amorphous InGaZnO4 of low density (5.53 g/cm³), O atom (bonded to 2 In and 2 Zn; 3.43 Å from the defect) at interstitial H (charge +1; as a hydroxyl; nearest metals Zn at 2.4 Å, In at 2.6 Å, In at 2.7 Å, Ga at 2.9 Å and In at 3.4 Å) | LAK on r2SCAN geometries (remark: such values missed their lab check; a learned potential made the glass; includes a lasting rearrangement of the glass) | ¹⁷O C_Q: -1.34 MHz